r²SCAN+rVV10 gives anatase TiO2 with 4 V for Ti and 1 Ti vacancy in 16 formula units (lowest arrangement found, stress-free, space group C2, the ideal anatase cell's axes a ≤ b) (remark: not checked against measurements; the cell is polar, so this may be a frozen ferroelectric's response; includes local shifts around the defects) a P_ion (formal charges) of 8.8 μC/cm2. DFT (PBEsol) predicts that a BaTiO₃–BaSnO₃ perovskite superlattice with (001) orientation (3 and 1 cation planes in turn, stress-free, space group Amm2, pseudocubic axes a ≤ b) (remark: not checked against measurements; the cell is polar, so this may be a frozen ferroelectric's response) has a P_ion (formal charges) of 20.3 μC/cm2. DFT-LDA predicts that anatase-type TiO₂ doped with 1 Ti-site Er and 1 O-site F per 16 formula units (energetically preferred among the configurations studied, free of stress, space group No. 25 (Pmm2), a ≤ b (ideal anatase host axes)) (remark: not checked against measurements; functionals disagree on whether it's polar; the cell is polar, so this may be a frozen ferroelectric's response; includes local shifts around the defects) has a P_ion (formal charges) of 1.9 μC/cm2. DFT-LDA gives BaTiO₃ in the perovskite structure with 2 Bi and 2 Sc substituting for Ba and Ti, respectively, per 8 f.u. (single SQS, zero stress, space group Cm, pseudocubic a ≤ b ≤ c) (remark: not checked against measurements; the cell is polar, so this may be a frozen ferroelectric's response; includes local shifts around the defects) a P_ion (formal charges) of 37.4 μC/cm2. DFT (PBEsol) predicts that perovskite BaTiO3 with 3 Nd for Ba and 3 Al for Ti in 8 formula units (one quasi-random cell, stress-free, space group P1, pseudocubic axes a ≤ b ≤ c) (remark: not checked against measurements; the cell is polar, so this may be a frozen ferroelectric's response; includes local shifts around the defects) has a P_ion (formal charges) of 8.8 μC/cm2.